Compound, Symmetry, System, Theory, Remark, Result
VSnSe3S, -, sheet, MACE-MPA-0 (machine-learned potential), doubtful: the cell and its end members may not have kept one structure, mixing energy relative to isostructural VSnSe₄ and VSnS₄ sheets -1.838 meV per atom
LuThAl₆, "P6̄m2, No. 187", -, PBEsol, -, average DOS within approximately ±0.4 eV of the Fermi level 0.347 states/eV per atom
BaPbHfZrO₆, "Pmmm, No. 47", -, r2SCAN, doubtful, hole eff. mass (directional harmonic avg.) 1.659 m₀
HfSnO₄ (100) surface, "Cmmm, No. 65", slab thickness = 13.4 Å, HSE06@PBE, -, conduction band minimum below the vacuum level 5.5 eV
YAlO3, R-3c, "(11-20) surface, 7.9 Å film", PBEsol, -, conduction band minimum below the vacuum level 2.5 eV
HfMoN₂ (112̄0) surface, "P6̄m2, No. 187", slab thickness = 8.9 Å, PBE, -, average DOS within approximately ±0.2 eV of the Fermi level 0.456 states/eV per atom
SiGe, "Cmc2₁, No. 36", "neutral Ge-on-Si antisite (GeSi), 32-atom supercell at +2.4% (101̄0) epitaxial strain", PBEsol, -, average outward movement of the atoms coordinating the defect site 0.041 angstrom; maximum host-atom displacement 0.043 angstrom
MoVS₂Te₂, "P3m1, No. 156", "neutral missing Te atom (Va(Te)) (next to 3 Mo), calculated in a cell of 24 atoms", PBE+D3(BJ), -, average DOS within approximately ±0.4 eV of the Fermi level 0.464 states/eV per atom; spin polarisation near the Fermi level -17.01 %; net spin magnetic moment per cell 3.061 μ_B; maximum atom-resolved spin moment 0.617 μ_B
InAl₄P₃As₂, "Cm, No. 8", "neutral missing P atom (VP) (next to 3 Al and 1 In), calculated in a cell of 30 atoms", r2SCAN, doubtful, net spin magnetic moment per cell 0.334 μ_B; maximum atom-resolved spin moment 0.034 μ_B
CdZn₂S₃, "I4̄m2, No. 119", "neutral O interstitial (Oᵢ), 30-atom supercell, referenced to the pure elements", r²SCAN+rVV10, doubtful: it includes the strain energy of another functional's geometry, formation energy E_f 0.0 eV
CsAg₂Cl₂Br, "P2₁/m, No. 11", -, PBEsol, -, mass per unit volume 4.642 g/cm3; mean nearest-neighbour distance 2.723 angstrom; length of lattice vector a 7.901 angstrom; b 5.753 angstrom; c lattice constant 8.278 angstrom; angle β between the conventional lattice vectors a and c 108.2 °
PtPdGeSi, P21/m, "(010) surface, 5.4 Å film", PBE, -, mean nearest-neighbour distance 2.414 angstrom; slab thickness between the outermost nuclei 3.627 angstrom; smallest interatomic separation 2.361 angstrom